{"formula": "rhombohedral B7P2Bi3Sb2", "sg": "R3m, #160", "xc": "DFT-PBEsol", "bulk modulus B [GPa]": 104}
{"formula": "hexagonal SnZnSe2", "sg": "P6_3mc, #186", "xc": "r²SCAN+rVV10", "cell parameter a [angstrom]": 3.978, "c [angstrom]": 15.39, "mass per unit volume [g/cm^3]": 5.385, "avg. NN distance rNN [angstrom]": 2.542}
{"formula": "triclinic SnTiSiGeO7", "sg": "P1, #1", "xc": "optB88-vdW", "remark": "doubtful: it includes the strain energy of another functional's geometry", "formation energy [eV/atom]": -2.4}
{"formula": "rhombohedral Cd5S4Te", "sg": "R3m, #160", "xc": "DFT-r2SCAN", "remark": "doubtful: the gap is so narrow that the bands may be inverted", "electron band mass [m_0]": 0.11}
{"formula": "orthorhombic ScAl3N4", "sg": "Amm2, #38", "case": "at 8 GPa", "xc": "DFT-r2SCAN", "mean atomic volume [Å^3/atom]": 11}
{"formula": "trigonal TiPt2SSe5", "sg": "P3m1, #156", "xc": "rVV10", "second-order elastic constant C33 [GPa]": 38.53, "second-order elastic constant C44 [GPa]": 19.30, "Poisson's ratio (Hill)": 0.260}
{"formula": "monoclinic Li2Mg2TlGaO6", "sg": "C2, #5", "case": "+0.75% biaxial strain in the (001) plane", "xc": "DFT-r2SCAN", "remark": "without LO-TO splitting", "top zone-centre optical mode [cm-1]": 590}
{"formula": "rhombohedral RbAgBr2", "sg": "R-3m, #166", "xc": "DFT-PBEsol", "remark": "without LO-TO splitting", "top zone-centre optical mode [cm-1]": 120}